Simulation summary

Crystal  Symmetry  Case  Method  Remark  Substitutional energy [eV]
PbCdTe$_{2}$  R3m, no. 160  indium on the cadmium site, sublattice concentration 1/7  r2SCAN+D3(BJ)  -  0.18
TaNbO$_{5}$  Pmc2$_{1}$, no. 26  nitrogen on the oxygen site (next to 1 Nb and 2 Ta), sublattice concentration 1/20  GGA-PBEsol  -  4.41
m-TaS$_{3}$  -  phosphorus on the sulfur site (site 6 of 9), sublattice concentration 1/36  MACE-MPA-0 (machine-learned potential)  doubtful: it includes the strain energy of another functional's geometry  0.93
ordered Mg$_{0.5}$Zn$_{0.5}$O  R$\bar{3}$m, no. 166  nitrogen on the oxygen site, sublattice concentration 1/14  SevenNet-l3i5 (machine-learned potential)  -  4.40
zinc-blende GeC  F$\bar{4}$3m, no. 216  gallium on the germanium site, sublattice concentration 1/16  PET-OMat-S (machine-learned potential)  -  0.65
BaPtSb  P$\bar{6}$m2, no. 187  lead on the antimony site, sublattice concentration 1/8  rSCAN  doubtful: it includes the strain energy of another functional's geometry  1.27
D022 TiAl$_{3}$  -  hafnium on the titanium site, sublattice concentration 1/9  SevenNet-l3i5 (machine-learned potential)  -  0.16
ordered Ge$_{0.4}$Si$_{0.6}$  Imm2, no. 44  antimony on the germanium site (site 2 of 4), sublattice concentration 1/12  r²SCAN  doubtful  1.12
Ba$_{2}$ZnGe$_{2}$O$_{7}$  P$\bar{4}$2$_{1}$m, no. 113  gallium on the germanium site, sublattice concentration 1/4  MACE-MPA-0+D3(BJ) (machine-learned potential)  -  1.29
C  Fd$\bar{3}$m, no. 227  lithium at a substitutional site, sublattice concentration 1/54  GGA-PBEsol  -  8.04
ordered Ga$_{0.5}$Al$_{0.5}$N  Cm, no. 8  indium on the aluminum site (site 1 of 3), sublattice concentration 1/9  GGA-PBE  doubtful: it includes the strain energy of another functional's geometry  3.27
Pb3SSeTe  #156  P_Te defect, substituted fraction x = 1/4  GGA-PBE  doubtful  1.59
ordered Mg$_{0.5}$Cd$_{0.25}$Zn$_{0.25}$S  R3m, no. 160  bromine on the sulfur site (next to 3 Mg and 1 Zn), sublattice concentration 1/16  PET-OMat-S (machine-learned potential)  -  0.78
Cs2PdCl4  P4/mmm  In substituting for Pd, 1 in 4  r²SCAN  doubtful: it includes the strain energy of another functional's geometry  -0.37
rutile IrO$_{2}$  -  tantalum on the iridium site, sublattice concentration 1/8  SCAN  doubtful: it includes the strain energy of another functional's geometry  -6.40
RuO2  P42/mnm  Cl substituting for O, 1 in 16  GGA-PBEsol  -  2.46